DFT results

Formula	Space group	Theory	Result
SrHf(BO3)2	R-3	r²SCAN	signed distance to the hull of all other phases (positive above) -14 meV per atom
LaAgSb₂	I4/mmm, No. 139	r2SCAN+rVV10	signed distance to the hull of all other phases (positive above) 9 meV per atom; DOS(EF) 0.21 per eV per atom
TiTcRuSb	P4/nmm, No. 129	r2SCAN+rVV10	signed distance to the hull of all other phases (positive above) -37 meV per atom; DOS(EF) 0.04 per eV per atom
ordered Zr₀.₅Ti₁.₅As	I4/mmm, No. 139	r²SCAN	signed distance to the hull of all other phases (positive above) 24 meV per atom; DOS(EF) 0.54 per eV per atom